Simulation summary

Formula  Symmetry  Theory  Theoretical E_gap [eV]  observed
cubic hafnium dioxide  -  PW91  3.92  HfO2 (phase not stated): band gap 6.0 eV (gate oxide)
RbCa4AsO3  P-6m2, no. 187  HSE06@PBE  2.04  -